First-principles data

[rev-vdW-DF2] α-cristobalite SiO2(101) with 4.9 single silanols per nm², band of the O-H stretch of weakly hydrogen-bonded OH bonded to Si (the higher in wavenumber of 2 such; 2 modes per cell) at the reacting site before the step O-H* + Mo(NMe2)4 → O-Mo(NMe2)3* + HNMe2, 1.6 nm² cell: mean length of the stretching bonds = 0.976 Å
[rev-vdW-DF2] amorphous Si3N4 with 4.3 NH2 and 4.3 NH per nm², band of the N-H stretch of weakly hydrogen-bonded NH bonded to two Si (one mode per cell) at the reacting site after the step N-H* + Hf(NMe2)4 → N-Hf(NMe2)3* + HNMe2, 1.2 nm² cell (remark: one small patch, and a learned potential made the glass; the product may have lower forms): mean length of the stretching bonds = 1.018 Å
[r²SCAN+rVV10] otherwise clean Si(111)-2×2 with adatoms, band of the Si-Cl stretch of Cl bonded to Si (mixed with the motion of the slab's own bonds; one mode per cell) at the reacting site before the step Cl* + H* → HCl(g) (at an adatom and the nearest rest atom (Si-Cl and Ge-H)), 1.5 nm² cell: mean length of the stretching bonds = 2.071 Å, Cartesian force constant between the bond's two atoms (along the bond) = 13.7 eV/Å²
[rev-vdW-DF2] aminated monoclinic HfO2(001), with 3.8 bridging NH2 and 3.8 bridging OH per nm², band of the N-H stretch of NH bonded to two Hf and Mo (one mode per cell) at the reacting site after the step N-H* + MoO2Cl2 → N-MoO2Cl* + HCl, 1.1 nm² cell (remark: the product may have lower forms): mean length of the stretching bonds = 1.027 Å
[r²SCAN+rVV10] hydroxylated α-Al2O3(0001), with 15.3 bridging OH per nm², band of the O-H stretch of hydrogen-bonded OH bonded to two Al (one mode per cell) at the reacting site before the step Ru(dmbd)(CO)3 → Ru(dmbd)(CO)2* + CO (dmbd = 2,3-dimethylbutadiene), 1.4 nm² cell: mean length of the stretching bonds = 0.973 Å, Cartesian force constant between the bond's two atoms (along the bond) = 43.7 eV/Å², hydrogen-bond length from H to O = 2.08 Å
[rev-vdW-DF2] adsorbate-free Ru(0001), band of the O-C stretch of CH3 bonded to O (one mode per cell) at the reacting site before the step OMe* → H2C=O* + H* (earlier: OMe is adsorbed alone), 1.0 nm² cell: mean length of the stretching bonds = 1.439 Å
[r²SCAN+rVV10] a-InGaZnO4 surface at a coverage of 6.9 OH/nm², band of the Zr-Cl stretch of Cl bonded to Zr (one mode per cell) at the reacting site after the step O-ZrCl3* + H2O → O-ZrCl2(OH)* + HCl (earlier: ZrCl4 binds at O-H and loses Cl as HCl), 1.2 nm² cell (remark: one small patch, and a learned potential made the glass; other bonds also changed, which the equation doesn't show; the product may have lower forms): mean length of the stretching bonds = 2.363 Å, Cartesian force constant between the bond's two atoms (along the bond) = 13.4 eV/Å²